First-principles data

With r2SCAN meta-GGA, we obtain for ZnCu2SiTe3S (space group Pc) a ΔEf of -0.31 eV/atom.
With rVV10, we obtain for GaNbCN (space group P-6m2) (remark: doubtful: it includes the strain energy of another functional's geometry) a ΔEf of -0.01 eV/atom.
With r2SCAN meta-GGA, we obtain for Ba3C (space group Cmme) a ΔEf of 0.47 eV/atom.
Calculations on V2MoWS8 (space group Pmm2) with r2SCAN-L (remark: doubtful: it includes the strain energy of another functional's geometry) yield a ΔEf of -0.95 eV/atom.